First-principles data

| Formula | Case | Method | Remark | Result |
|---|---|---|---|---|
| amorphous 1:3:2 indium-gallium-zinc oxide | O atom (bonded to 1 In and 2 Zn; 2.73 Å from the defect) at an O vacancy holding one H (charge -1; as H on metal; the missing O was bonded to 2 In, 1 Ga and 1 Zn; nearest metals Ga at 2.1 Å, In at 2.2 Å, Zn at 2.2 Å, In at 2.4 Å and Zn at 3.2 Å) | r²SCAN | such values missed their lab check; a learned potential made the glass; it may ionize in a larger cell; metals trap two of the electrons, and in HSE06 such forms are almost never as stable as charge +1 | ¹⁷O quadrupolar coupling constant C_Q 5.98 MHz; quadrupolar asymmetry parameter ηQ 0.42 |
| a-InGaO (In:Ga = 1:2) | O atom (bonded to 2 In and 1 Ga at 1.84 to 2.09 Å), defect-free, quenched sample 3 | r²SCAN | such values missed their lab check; a learned potential made the glass | ¹⁷O quadrupolar coupling constant C_Q 4.95 MHz; quadrupolar asymmetry parameter ηQ 0.33 |
| a-GaZnO (Ga:Zn = 1:1) | O atom (bonded to 1 Ga and 2 Zn; 3.02 Å from the defect) at interstitial H (charge +1; as a hydroxyl; nearest metals Zn at 2.4 Å, Zn at 2.4 Å, Zn at 2.6 Å, Ga at 2.7 Å and Zn at 2.7 Å) | r²SCAN | such values missed their lab check; a learned potential made the glass; includes a lasting rearrangement of the glass | ¹⁷O quadrupolar coupling constant C_Q 4.93 MHz; quadrupolar asymmetry parameter ηQ 0.26 |
| a-InGaO (In:Ga = 2:1) | O atom (bonded to 1 In and 2 Ga; 2.72 Å from the defect) at interstitial H (charge +1; as a hydroxyl; nearest metals Ga at 2.4 Å, Ga at 2.4 Å, Ga at 2.4 Å, In at 2.8 Å and In at 2.9 Å) | r²SCAN | such values missed their lab check; a learned potential made the glass | ¹⁷O quadrupolar coupling constant C_Q 5.47 MHz; quadrupolar asymmetry parameter ηQ 0.58 |
| amorphous In-Zn oxide (In:Zn = 2:1) | O atom (bonded to 4 In; 3.66 Å from the defect) at an O vacancy holding two H (charge +2; as one H on metal and a hydroxyl; the missing O was bonded to 1 In and 2 Zn; nearest metals Zn at 1.7 Å, In at 2.1 Å, Zn at 2.5 Å, In at 3.4 Å and In at 3.5 Å) | HSE06 on r²SCAN geometries | such values missed their lab check; a learned potential made the glass | ¹⁷O quadrupolar coupling constant C_Q 3.13 MHz |
| amorphous 1:4:1 indium-gallium-zinc oxide | O atom (bonded to 1 In, 1 Ga and 1 Zn; 2.68 Å from the defect) at an O vacancy holding one H (charge +1; as H on metal; the missing O was bonded to 1 In, 1 Ga and 2 Zn; nearest metals Zn at 1.9 Å, Zn at 1.9 Å, In at 2.2 Å, Ga at 2.5 Å and Ga at 3.6 Å) | r²SCAN | such values missed their lab check; a learned potential made the glass | ¹⁷O quadrupolar coupling constant C_Q 4.28 MHz; quadrupolar asymmetry parameter ηQ 0.74 |
| amorphous In-Zn oxide (In:Zn = 1:1) | O atom (bonded to 4 In; 2.53 Å from the defect) at interstitial H (charge -1; as H on metal; nearest metals In at 1.9 Å, In at 2.0 Å, In at 2.6 Å, In at 3.2 Å and In at 3.5 Å) | HSE06 on r²SCAN geometries | such values missed their lab check; a learned potential made the glass; usually not the lowest form at this charge; the sign means little, as η is near 1 | ¹⁷O quadrupolar coupling constant C_Q 2.25 MHz |
| amorphous Ga-Zn oxide (Ga:Zn = 2:1) | O atom (bonded to 2 Ga and 1 Zn; 2.77 Å from the defect) at an O vacancy holding one H (charge +1; as H on metal; the missing O was bonded to 2 Ga and 1 Zn; nearest metals Zn at 1.7 Å, Ga at 1.8 Å, Ga at 3.1 Å, Ga at 3.3 Å and Ga at 3.3 Å) | HSE06 on r²SCAN geometries | such values missed their lab check; a learned potential made the glass | ¹⁷O quadrupolar coupling constant C_Q 6.05 MHz |
| amorphous 5:1:6 indium-gallium-zinc oxide | O atom (bonded to 1 In and 2 Zn; to 2 In and 2 Zn without the defect; 3.43 Å from the defect) at an O vacancy with one H 2.6 Å away (charge -1; as H on metal; the missing O was bonded to 2 In and 2 Zn; the metals nearest to the vacant site are In at 1.6 Å, In at 1.9 Å, Zn at 2.6 Å, Zn at 2.7 Å and Zn at 2.9 Å) | LAK on r²SCAN geometries | such values missed their lab check; a learned potential made the glass; it may ionize in a larger cell; metals trap two of the electrons, and in HSE06 such forms are almost never as stable as charge +1 | ¹⁷O quadrupolar coupling constant C_Q 3.89 MHz |
| a-GaZnO (Ga:Zn = 1:2) | O atom (bonded to 1 Ga and 3 Zn; 3.19 Å from the defect) at an O vacancy (charge 0; the missing O was bonded to 2 Ga and 1 Zn; nearest metals Zn at 1.5 Å, Ga at 1.9 Å, Ga at 2.4 Å, Ga at 2.9 Å and Zn at 3.2 Å) | LAK on r²SCAN geometries | such values missed their lab check; a learned potential made the glass; includes a lasting rearrangement of the glass | ¹⁷O quadrupolar coupling constant C_Q -2.07 MHz |
| a-InGaO (In:Ga = 1:5) | O atom (bonded to 3 Ga at 1.81 to 1.93 Å), defect-free, quenched sample 8 | HSE06 on r²SCAN geometries | such values missed their lab check; a learned potential made the glass | ¹⁷O quadrupolar coupling constant C_Q 5.83 MHz |
| a-InZnO (In:Zn = 1:3) | O atom (bonded to 1 In and 3 Zn; 3.94 Å from the defect) at an O vacancy (charge 0; the missing O was bonded to 2 In and 1 Zn; nearest metals Zn at 1.2 Å, In at 1.9 Å, In at 2.1 Å, Zn at 3.2 Å and Zn at 3.4 Å) | r²SCAN | such values missed their lab check; a learned potential made the glass; the sign means little, as η is near 1 | ¹⁷O quadrupolar coupling constant C_Q -2.90 MHz; quadrupolar asymmetry parameter ηQ 0.94 |